Simulation summary

PF3 adsorbed on Si-terminated hexagonal MoSi2(10-11) / optB88-vdW//rev-vdW-DF2 (remark: the same calculation in rev-vdW-DF2 missed its lab check on binding energies) / G_ads (harmonic), 10 Pa, 200 °C: 0.27 eV / G_ads (harmonic), 10 Pa, 300 °C: 0.52 eV / G_ads (harmonic), 10 Pa, 400 °C: 0.78 eV
SiHBr3(ads) on HfSi(210) (Si-term., b < c < a) / r²SCAN+rVV10//rev-vdW-DF2 (remark: the same calculation in rev-vdW-DF2 missed its lab check on binding energies; some starts fell apart, so it may be short-lived) / G_ads (harmonic), 10 Pa, 200 °C: -0.79 eV / G_ads (harmonic), 10 Pa, 300 °C: -0.53 eV / G_ads (harmonic), 10 Pa, 400 °C: -0.28 eV
SiCl2 adsorbed on the (111) facet of NiSi2 with Si as the terminating layer / r²SCAN+rVV10//rev-vdW-DF2 (remark: the same calculation in rev-vdW-DF2 missed its lab check on binding energies) / G_ads (harmonic), 10 Pa, 200 °C: -0.73 eV / G_ads (harmonic), 10 Pa, 300 °C: -0.47 eV / G_ads (harmonic), 10 Pa, 400 °C: -0.22 eV
AlCl adsorbed on Rh(211) / optB88-vdW//rev-vdW-DF2 (remark: the same calculation in rev-vdW-DF2 missed its lab check on binding energies) / G_ads (harmonic), 10 Pa, 200 °C: -2.78 eV / G_ads (harmonic), 10 Pa, 300 °C: -2.54 eV / G_ads (harmonic), 10 Pa, 400 °C: -2.31 eV